compound  space group  case  theory  E_vac − E_VBM [eV]
LaAgOSe  P4/nmm, tetragonal  (100) facet, film 4.1 angstroms in thickness  HSE06  4.96